DFT results

interface of Zn0.1875Cd0.8125Se with Hg0.5625Zn0.125Cd0.25Mg0.0625S0.4375Se0.5625 (substrate: Zn0.25Cd0.75Se(001)) by HSE06+SOC => electron barrier from the first layer into the second -0.544 eV, hole barrier from the first layer into the second -0.104 eV, calculated first layer's gap 1.49 eV, calculated second layer's gap 0.842 eV
R-3m HgIn(01-12) on P63/mmc Ru(0001) by r2SCAN+rVV10 => work of separation 2.86 J/m², shortest distance across 2.74 Å, contact potential -1.10 eV
CdSe(0001)–V interface by r2SCAN meta-GGA => interface energy 0.0447 J/m²
Fm-3m MgSe(100) deposited on I41/a BaWO4(112), fit 2 by r2SCAN+rVV10 => work of separation 0.772 J/m², shortest distance across 1.94 Å, interface dipole 0.688 eV